the reaction Ru(C6H6)(chd)* → Ru(cyclo[CCHCHCHCHCH])(chd)* + H* on Ru(0001) precovered with 1.3 chd per nm², 1.59 nm² cell, chd: 1,3-cyclohexadiene
functional: harmonic transition-state theory on r2SCAN+rVV10//rev-vdW-DF2
remark: the same calculation in rev-vdW-DF2 missed its lab check on clean surfaces' barriers; the search may have missed a lower arrangement of the layer; any barrier to entering the layer is left out; may be too fast, as any rise to the separated fragments isn't counted
log10 of the reactive sticking probability at 300 °C, assuming no blocking by the layer: 0.0

reaction MoCp(CO)2(NO)* → MoCp(CO)2* + NO* on Mo(110) precovered with 1.7 (Cp) per nm², in-plane cell area 1.75 nm²
functional: harmonic transition-state theory on optB88-vdW//rev-vdW-DF2
remark: the same calculation in rev-vdW-DF2 missed its lab check on clean surfaces' barriers; the barrier may be too high, as the path starts above the reactants' lowest state; may be too fast, as any rise to the separated fragments isn't counted
log10 of the reactive sticking probability at 300 °C, assuming no blocking by the layer: 0.0